rhombohedral LiSnBr3(11-20) slab (R3c, No. 161), 14.4 Å thick layer by rev-vdW-DF2 (remark: doubtful: it includes the strain energy of another functional's geometry) => surface energy 0.27 J/m2
tetragonal LaRuGe(100) slab (P4/nmm, No. 129), 12.9 Å thick layer by PBEsol => surface energy 1.31 J/m2
rhombohedral RbAgF2(10-10) slab (R-3m, No. 166), 7.1 Å thick layer by LDA (remark: doubtful: it includes the strain energy of another functional's geometry) => surface energy 0.17 J/m2
orthorhombic Ag5Cu(010) slab (Amm2, No. 38), 7.0 Å thick layer by PBEsol => surface energy 1.20 J/m2
SrCuBi (P-6m2), (11-20) surface, 4.5 Å film by PET-OMAD-S (machine-learned potential) => surface energy 0.68 J/m2
tetragonal dipalladium silicide(100) slab (P4/nmm, No. 129), 5.6 Å thick layer by TM (remark: doubtful: it includes the strain energy of another functional's geometry) => surface energy 1.74 J/m2
monoclinic cobalt phosphosulphide(100) slab (P21/c, No. 14), 10.7 Å thick layer by LDA (remark: doubtful: it includes the strain energy of another functional's geometry) => surface energy 1.02 J/m2
tetragonal ZrTa2Nb3(110) slab (P4/mmm, No. 123), 9.3 Å thick layer by HSEsol (remark: doubtful: it includes the strain energy of another functional's geometry) => surface energy 2.27 J/m2